Calculated properties

## Ga on As's site near the interface of Al2O3 on cation-terminated In0.5Ga0.5As(001), 5.0 Å into the In0.5Ga0.5As from interface 1, the upper cation-terminated (001) face of In0.5Ga0.5As against Al2O3, at a site bonded to 2 Ga + 2 In
HSE06 hybrid DFT results
remark: one site in one model; this method missed its lab check
vertical level above valence band of In0.5Ga0.5As (charge 0 to -1): 0.71 eV
relaxation energy after the vertical transition (charge 0 to -1): 0.29 eV
vertical level above valence band of In0.5Ga0.5As (charge -1 to 0): 0.18 eV
relaxation energy after the vertical transition (charge -1 to 0): 0.25 eV
mass-weighted displacement ΔQ between the charge states (0/-1): 4.8 amu^½ Å